crystal	symmetry	case	method	remark	result
Al8Se7S	P3m1	Cl substituting for Se (site 4 of 7), 1 in 28	PBE+D3(BJ)	-	lattice parameter a 3.704 Å; length of lattice vector c 32.38 Å; average distance from the dopant site to its 3 nearest neighbors 2.590 Å; relative change in volume per atom -0.224 %
ZrTa2C3	P2/m	-	r2SCAN meta-GGA	-	electronic density of states near the Fermi level (within about 0.4 eV) 0.286 states/eV per atom
InBP2	P3m1	-	MACE-MPA-0 (machine-learned potential)	-	Voigt–Reuss–Hill shear modulus 23.44 GPa; E_VRH 63.31 GPa; elastic stiffness constant C11 84.00 GPa; elastic stiffness constant C12 40.85 GPa; elastic stiffness constant C13 69.54 GPa; elastic stiffness constant C33 181.7 GPa
Pb2HfTiO6	Amm2	Nb substituting for Hf, 1 in 4	r2SCAN meta-GGA	doubtful	total spin moment ms of the cell 1 μ_B; largest single-site spin moment (m_max) 0.280 μ_B
Cs3P2Br7Cl2	Cm	-	r2SCAN meta-GGA	-	mean shortest distance from Cl to any other atom 2.277 Å; mean shortest distance from Br to any other atom 2.533 Å
Bi3SbTe6	Cm	-	HSE06 hybrid DFT	-	calculated min. direct gap 0.439 eV
Zn5S4Se	R3m	-	PET-MAD-S 1.6 (machine-learned potential)	-	Voigt–Reuss–Hill shear modulus 33.33 GPa; E_VRH 86.62 GPa; elastic stiffness constant C11 124.2 GPa; elastic stiffness constant C12 49.41 GPa; elastic stiffness constant C13 41.45 GPa; elastic stiffness constant C33 134.3 GPa
ZrSnS4	P2/m	sheet, 1 layer	r²SCAN+D3(BJ)	-	electron affinity 6.26 eV
rutile HfO2(001) surface	P42/mnm	9.7 Å film	DFT (PBE)	-	avg. NN distance rNN 1.979 Å; film thickness (nucleus to nucleus) 8.177 Å; minimum atomic pair distance r_min 1.936 Å
WTiSi2	P-6m2	manganese-for-tungsten substitution, 1 in 9	PET-OMat-S (machine-learned potential)	-	substitutional energy -0.56 eV
HfZr3O8	P1	-	revPBE	doubtful: it includes the strain energy of another functional's geometry	heat of formation -3.47 eV per atom
Li2BaSrF6	P4/mmm	-	DFT (PBEsol)	-	lattice parameter a 3.895 Å; length of lattice vector c 7.787 Å